Calculated properties

compound	symmetry	case	theory	calculated direct band gap [eV]
monoclinic SnSi2Ge3	Cc	under biaxial strain of +1.5% in the (001) plane	r2SCAN+rVV10	0.396
tetragonal CdPbTe2	P-4m2	-	DFT (PBEsol)	1.157
Na4SbNbAs4	I222	-	DFT (PBE)	1.294
tetragonal Cd2SSe	P4/mmm	-	HSEsol	1.441